{"compound": "Mo₄CaBaO₈", "space_group": "Amm2", "method": "HSE06", "cell volume per atom [Å3/atom]": 11.7}